Simulation summary

Q: What does r2SCAN, of the electrons alone give for Be₂SiS₄ (space group I4̄2m, tetragonal)?
A: The optical index n is 2.272 and the n_max − n_min is 0.049.

Q: What does PBEsol give for Ba5Nb2Pd4 (space group P4/mmm) (wavelength: 633, thickness: 10)?
A: The b* value is 6, the C* is 6, the solar absorption efficiency of a flat surface is 40 %, the luminous transmittance in daylight (10 nm film) is 36 %, the width of the energy window where the principal components of Re ε differ in sign is 0.00 eV and the variation of reflectance R with polarisation at 633 nm is 6 points.

Q: What does r2SCAN+rVV10 give for RbAsH₂ (space group C2, monoclinic)?
A: The calculated band gap is 2.37 eV.

Q: What does r²SCAN give for NpTc₃C (space group Pm3̄m, cubic)?
A: The net spin moment is 0.23 μ_B/atom.